First-principles data

HSE run on SrPb2Te2Se [C2/m, no. 12] finished: energy of mixing ΔE_mix (reference states: SrPb2Te3 and SrPb2Se3, both in space group P-3m1) = 6.463 meV atom⁻¹